First-principles data

Within DFT (r2SCAN), Y3Sc3Ni2 (Pmc2_1) (remark: the magnetic order is undecided) is found to have a net magnetic moment μ of 0.09 μB per atom.
Within r2SCAN+rVV10, Cs2C14As3 (P-1) is found to have a volumetric mass density of 2.87 g/cm^3, an E_hull (compound itself excluded from the hull) of 45 meV atom⁻¹, an E_coh of 6.36 eV atom⁻¹ and a density of states at the Fermi energy of 0.13 per eV per atom.
LaAuN2 (P2/m) was studied in DFT (r2SCAN), where its computed energy band gap equals 0.00 eV.
AgZnF3 (Pm-3m) was studied in DFT (r2SCAN), where its E_form equals -2.00 eV atom⁻¹.
Within DFT (r2SCAN), Sc4Ir3Hg3 (P4/mmm) is found to have a bulk modulus B of 93 GPa.
Within hybrid DFT (HSE06), K2SnMo2O8 (P1) is found to have a net magnetic moment μ of 0.00 μB per atom.
Within r2SCAN+rVV10, AgZnBeAlTe4 (I-4) is found to have an E_form of -0.43 eV atom⁻¹.
The (10-11) surface plane of ThB2 (thorium diboride) (P6/mmm) was studied in DFT (r2SCAN), where its workfunction equals 3.01 eV.